DFT results

Crystal  Case  Method  Remark  Change in adsorption energy relative to the clean surface (positive = weaker binding) [eV]
CH3CH(CH3)OH on the Ru(0001) surface at a cod precoverage of 1.3 molecules nm⁻²  1.59 nm² cell, cod: 1,5-cyclooctadiene  optB88-vdW//rev-vdW-DF2  the same calculation in rev-vdW-DF2 missed its lab check on clean surfaces; the clean surface's cell may differ in width  0.16
SiCl4 on Co/Si-terminated CoSi(100) + 1.3 iPr-amd/nm² precoverage  1.56 nm² cell, iPr-amd: N,N'-diisopropylacetamidinate  optB88-vdW//rev-vdW-DF2  the same calculation in rev-vdW-DF2 missed its lab check on clean surfaces; the clean surface's cell may differ in width  0.05
Al(CH3CH(CH2)CH3)3 adsorbed on Al-terminated RuAl(100) precovered with 1.2 chd per nm²  1.61 nm² cell, chd: 1,3-cyclohexadiene  rev-vdW-DF2  this method missed its lab check on clean surfaces; it binds differently on the clean surface  0.64
NbF5 adsorbed on the Si-terminated NbSi2(10-12) surface pre-covered by 7.8 Cl nm⁻²  A = 1.53 nm²  RPBE//rev-vdW-DF2  the same calculation in rev-vdW-DF2 missed its lab check on clean surfaces; the surface itself rearranges; the layer rearranges into a lower form than its reference; a ligand has nearly left the adsorbed molecule; the layer has a lower arrangement that the search missed; it binds differently on the clean surface  -0.41
SiH2Cl on dmap-precovered Ni/Si-terminated NiSi(111) (1.9 dmap/nm²)  1.54 nm² cell, dmap: 1-dimethylamino-2-propoxide  rev-vdW-DF2  this method missed its lab check on clean surfaces; the layer has a lower arrangement that the search missed; the clean surface's cell may differ in width  0.05
CH3CHOH(ads) on F-precovered Rh(111) with an F areal density of 9.9 × 10^14 cm⁻²  A = 1.01 nm²  RPBE//rev-vdW-DF2  the same calculation in rev-vdW-DF2 missed its lab check on clean surfaces; includes a transfer of charge that depends on the cell, and is probably overstated; it binds differently on the clean surface  -1.68
Cu(hfac)(cod) adsorbed on Al-terminated θ-CuAl2(001) precovered with 13.7 H per nm²  1.83 nm² cell, cod: 1,5-cyclooctadiene, hfac: hexafluoroacetylacetonate  RPBE//rev-vdW-DF2  the same calculation in rev-vdW-DF2 missed its lab check on clean surfaces; the surface itself rearranges; the layer rearranges into a higher form than its reference, and a lower one may exist; an adsorbed state may be short-lived; it may split as it lands; a bond is so stretched that an adsorbate may be little more than its pieces; may include a further rebuilding of the surface; it binds differently on the clean surface  0.29
Al(CH3)3 adsorbed on the Al-terminated Al3Ti(110) surface precovered with 17.1 Al atoms/nm²  A = 1.4 nm²  rev-vdW-DF2  this method missed its lab check on clean surfaces; an adsorbed state may be short-lived  0.24
IrF6 on Al/Ir-terminated IrAl(110) in the presence of preadsorbed iridium (15.6 × 10¹⁴ atoms/cm²)  A = 1.02 nm²  RPBE//rev-vdW-DF2  the same calculation in rev-vdW-DF2 missed its lab check on clean surfaces; the surface itself rearranges; an adsorbed state may be short-lived; it may split as it lands  1.10
WOCl4 adsorbate on a tetragonal WSi2(112) slab with Si termination and a pre-existing Cl adlayer of 6.4 atoms nm⁻²  A = 1.24 nm²  RPBE//rev-vdW-DF2  the same calculation in rev-vdW-DF2 missed its lab check on clean surfaces; the surface itself rearranges; an adsorbed state may be short-lived; the layer has a lower arrangement that the search missed; may include a further rebuilding of the surface; the clean surface was searched harder than the layer; it binds differently on the clean surface  1.53
Al(CH3)2 adsorbed on Al/Sc-terminated Al3Sc(111) precovered with 8.6 Br per nm²  1.16 nm² cell  optB88-vdW//rev-vdW-DF2  the same calculation in rev-vdW-DF2 missed its lab check on clean surfaces; the layer rearranges into a higher form than its reference, and a lower one may exist; an adsorbed state may be short-lived; it binds differently on the clean surface  0.18
NH2NH(ads) on Ir(211) with an initial acetylacetonate coverage of 1.6 per nm²  1.82 nm² cell, acac: acetylacetonate  optB88-vdW//rev-vdW-DF2  the same calculation in rev-vdW-DF2 missed its lab check on clean surfaces; the layer rearranges into a higher form than its reference, and a lower one may exist; the layer has a lower arrangement that the search missed; the search may have missed a lower arrangement of the layer; the clean surface's cell may differ in width  0.07
N adatom on SiCl-precovered, Si-terminated CoSi2(111) (5.4 SiCl per nm²)  A = 1.12 nm²  RPBE//rev-vdW-DF2  the same calculation in rev-vdW-DF2 missed its lab check on clean surfaces; the surface itself rearranges  0.32
Si2H6 adsorbed on Si-terminated TaSi2(10-12) precovered with 9.2 Cl per nm²  1.53 nm² cell  r2SCAN+rVV10//rev-vdW-DF2  the same calculation in rev-vdW-DF2 missed its lab check on clean surfaces; the surface itself rearranges; the layer rearranges into a lower form than its reference; it may split as it lands; an adsorbate has partly split; may include a further rebuilding of the surface; the layer is metastable; it binds differently on the clean surface  1.31
Mo((CH3)3CN)2(N(CH3)2)2 adsorbed on Mo(321) precovered with 1.8 (CH3)3CN per nm²  A = 1.67 nm²  optB88-vdW//rev-vdW-DF2  the same calculation in rev-vdW-DF2 missed its lab check on clean surfaces; it may split as it lands; an adsorbed state may be short-lived  0.74
SiH3SiH2 on the Ni-terminated (100) surface of δ-Ni2Si (axes b < a < c) bearing 13.4 Si atoms per nm²  A = 1.05 nm²  RPBE//rev-vdW-DF2  the same calculation in rev-vdW-DF2 missed its lab check on clean surfaces; the surface itself rearranges; a bond is so stretched that an adsorbate may be little more than its pieces; the clean surface was searched harder than the layer  1.45
SiH2Cl2 adsorbed on Si-terminated RhSi(011) (MnP type, axes b < a < c) carrying 12.6 preadsorbed Si per nm²  A = 1.58 nm²  optB88-vdW//rev-vdW-DF2  the same calculation in rev-vdW-DF2 missed its lab check on clean surfaces; an adsorbed state may be short-lived; the search may have missed a lower arrangement of the layer  0.03
H2 adsorbed on the H-precovered (13.8 nm⁻²), Al/Rh-terminated RhAl(110) surface  A = 1.01 nm²  rev-vdW-DF2  this method missed its lab check on clean surfaces; it may split as it lands; it binds differently on the clean surface  0.46
SiH3SiHSiH3 adsorbed on Ru/Si-terminated CsCl-type RuSi(110) precovered with 2.1 tmm per nm²  0.97 nm² cell, tmm: trimethylenemethane  r2SCAN+rVV10//rev-vdW-DF2  the same calculation in rev-vdW-DF2 missed its lab check on clean surfaces; the surface itself rearranges; a bond is so stretched that an adsorbate may be little more than its pieces; the layer rearranges into a higher form than its reference, and a lower one may exist; an adsorbed state may be short-lived  0.59